Computed values

* tetragonal ZrO<sub>2</sub> (P4<sub>2</sub>/nmc), F substituting for O (F<sub>O</sub>): r²SCAN with HSE06 band edges (remark: a further charge may be stable; this method missed its lab check) max. stable charge state q 1 e, q<sub>min</sub> (lowest stable charge state) -1 e
* monoclinic ScAl<sub>7</sub>N<sub>8</sub> (Cm), Fe substituting for Sc (Fe<sub>Sc</sub>), an ordered alloy: hybrid DFT (HSE06) (remark: a charge may not be stable; this method missed its lab check) max. stable charge state q 2 e
* ferroelectric LiNbO<sub>3</sub>, As substituting for Nb (As<sub>Nb</sub>): r²SCAN with HSE06 band edges (remark: the carriers may be the host's own; a charge may not be stable) max. stable charge state q 4 e
* sphalerite ZnSe, Sn substituting for Zn (Sn<sub>Zn</sub>): hybrid DFT (HSE06) max. stable charge state q 2 e, q<sub>min</sub> (lowest stable charge state) 0.00 e
* monoclinic HfO<sub>2</sub>, Si interstitial (Si<sub>i</sub>): hybrid DFT (HSE06) (remark: a further charge may be stable; a lower state may be missing; this method missed its lab check) max. stable charge state q 4 e, q<sub>min</sub> (lowest stable charge state) 0.00 e
* c-BAs, Se substituting for As (Se<sub>As</sub>): r²SCAN with HSE06 band edges (remark: a further charge may be stable; this method missed its lab check) max. stable charge state q 1 e, q<sub>min</sub> (lowest stable charge state) 0.00 e
* rhombohedral ZnInGaO<sub>4</sub> (R3m), Bi substituting for Ga (Bi<sub>Ga</sub>): r²SCAN with HSE06 band edges (remark: a further charge may be stable) max. stable charge state q 2 e, q<sub>min</sub> (lowest stable charge state) 0.00 e
* cubic CaF<sub>2</sub> (Fm-3m), Ge substituting for Ca (Ge<sub>Ca</sub>): DD-RSH-CAM (remark: a further charge may be stable) max. stable charge state q 2 e, q<sub>min</sub> (lowest stable charge state) -4 e
* periclase (MgO), Ge substituting for Mg (Ge<sub>Mg</sub>): hybrid DFT (HSE06) (remark: a further charge may be stable) max. stable charge state q 2 e, q<sub>min</sub> (lowest stable charge state) 0.00 e
* wurtzite CdS (P6<sub>3</sub>mc), W substituting for Cd (W<sub>Cd</sub>): r²SCAN+rVV10 with HSE06 band edges (remark: a charge may not be stable; a further charge may be stable) max. stable charge state q 3 e
* rutile SnO2 (P42/mnm), B on O's site: hybrid DFT (HSE06) max. stable charge state q 5 e, q<sub>min</sub> (lowest stable charge state) 0.00 e
* α-As<sub>2</sub>Te<sub>3</sub> (C2/m), H substituting for Te (H<sub>Te</sub>), on the 4i site with 3 As neighbours at a mean 2.80 Å: r²SCAN+rVV10 with HSE06 band edges (remark: a lower state may be missing; a further charge may be stable; this method missed its lab check) max. stable charge state q 1 e, q<sub>min</sub> (lowest stable charge state) -1 e
* cubic perovskite SrTiO<sub>3</sub>, Sb substituting for Ti (Sb<sub>Ti</sub>): hybrid DFT (HSE06) (remark: this method missed its lab check) max. stable charge state q 1 e, q<sub>min</sub> (lowest stable charge state) 0.00 e
* β-Ga<sub>2</sub>O<sub>3</sub> (C2/m), H interstitial (H<sub>i</sub>): DD-RSH-CAM (remark: a lower state may be missing; a further charge may be stable; this method missed its lab check) max. stable charge state q 1 e, q<sub>min</sub> (lowest stable charge state) -1 e
* cubic Sc<sub>2</sub>O<sub>3</sub> (Ia-3), B substituting for Sc (B<sub>Sc</sub>), on the 24d site with 6 O neighbours at a mean 2.12 Å: hybrid DFT (HSE06) (remark: the carriers may be the host's own; a charge may not be stable) max. stable charge state q 4 e
* tetragonal Zn<sub>2</sub>SnO<sub>4</sub> (P4<sub>1</sub>22), K interstitial (K<sub>i</sub>): DD-RSH-CAM (remark: a lower state may be missing; this method missed its lab check) max. stable charge state q 1 e, q<sub>min</sub> (lowest stable charge state) 0.00 e
* 3R-MoS2 (R3m), interstitial Ta: DD-RSH-CAM (remark: a lower state may be missing; a further charge may be stable; this method missed its lab check) max. stable charge state q 3 e, q<sub>min</sub> (lowest stable charge state) 0.00 e
* h-BN (P63/mmc), interstitial Mg: hybrid DFT (HSE06) (remark: a lower state may be missing; the carriers may be the host's own; a further charge may be stable; this method missed its lab check) max. stable charge state q 2 e, q<sub>min</sub> (lowest stable charge state) 0.00 e
* 2H-WSe2 (P63/mmc), interstitial Ti: r²SCAN+rVV10 with HSE06 band edges (remark: a lower state may be missing; a further charge may be stable) max. stable charge state q 2 e, q<sub>min</sub> (lowest stable charge state) 0.00 e
* fluorine substituting for sulfur in a free-standing 2H Janus WSSe single layer: dielectric-dependent range-separated hybrid r²SCAN upper limit of the stable charge-state range 1 e, q<sub>min</sub> (stable charge states) -1 e
* orthorhombic Ta<sub>3</sub>N<sub>5</sub>, Zr substituting for Ta (Zr<sub>Ta</sub>), on the 4c site with 6 N neighbours at a mean 2.08 Å: DD-RSH-CAM (remark: this method missed its lab check) max. stable charge state q 3 e, q<sub>min</sub> (lowest stable charge state) -1 e
* rutile GeO<sub>2</sub> (P4<sub>2</sub>/mnm), In substituting for Ge (In<sub>Ge</sub>): hybrid DFT (HSE06) (remark: a further charge may be stable; not checked against measurements) max. stable charge state q 0.00 e, q<sub>min</sub> (lowest stable charge state) -1 e
* bixbyite In<sub>2</sub>O<sub>3</sub>, Pd interstitial (Pd<sub>i</sub>): DD-RSH-CAM (remark: a further charge may be stable; a lower state may be missing; this method missed its lab check) max. stable charge state q 4 e, q<sub>min</sub> (lowest stable charge state) 0.00 e
* rhombohedral Pb<sub>2</sub>ZrTiO<sub>6</sub> (R3m), Al substituting for Pb (Al<sub>Pb</sub>), on the 3a site with 9 O neighbours at a mean 2.77 Å: hybrid DFT (HSE06) (remark: a further charge may be stable; not checked against measurements) max. stable charge state q 1 e, q<sub>min</sub> (lowest stable charge state) 0.00 e
* tetragonal GeSi<sub>3</sub> (P-4m2), Cd substituting for Si (Cd<sub>Si</sub>), an ordered alloy, on the 2g site with 2 Si + 2 Ge neighbours at a mean 2.38 Å: DD-RSH-CAM (remark: a further charge may be stable; this method missed its lab check) max. stable charge state q 0.00 e
* SH on Te's site in free-standing monolayer 2H-MoTe2: hybrid DFT (HSE06) upper limit of the stable charge-state range 1 e, q<sub>min</sub> (stable charge states) -1 e
* rhombohedral YOF, C substituting for Y (C<sub>Y</sub>): DD-RSH-CAM (remark: a further charge may be stable; this method missed its lab check) max. stable charge state q 1 e, q<sub>min</sub> (lowest stable charge state) -3 e
* β-MoSi<sub>2</sub> (P6<sub>2</sub>22), Cl substituting for Si (Cl<sub>Si</sub>): r²SCAN with HSE06 band edges (remark: a further charge may be stable; this method missed its lab check) max. stable charge state q 0.00 e
* tetragonal BaTiO<sub>3</sub>, La substituting for Ti (La<sub>Ti</sub>): r²SCAN with HSE06 band edges (remark: the perfect host is probably unstable at 0 K; a further charge may be stable; this method missed its lab check) max. stable charge state q 0.00 e, q<sub>min</sub> (lowest stable charge state) -1 e
* zinc-blende GeSi, Fe interstitial (Fe<sub>i</sub>): DD-RSH-CAM (remark: a lower state may be missing; a charge may not be stable; this method missed its lab check) max. stable charge state q 2 e
* wurtzite GaN (P6<sub>3</sub>mc), H interstitial (H<sub>i</sub>): DD-RSH-CAM (remark: this method missed its lab check) max. stable charge state q 1 e, q<sub>min</sub> (lowest stable charge state) -1 e
* zinc-blende BP (F-43m), Sn substituting for P (Sn<sub>P</sub>): hybrid DFT (HSE06) (remark: a further charge may be stable; not checked against measurements) max. stable charge state q 0.00 e, q<sub>min</sub> (lowest stable charge state) -1 e